First-principles data

Ru3Rh [I4/mmm] / r2SCAN / crystallographic density Dx 12.42 g/cm3 / E_coh 5.99 eV atom⁻¹ / N(EF) 0.93 per eV per atom
ScGaO [I4/mmm] / r2SCAN / net magnetization 0.00 μ_B/atom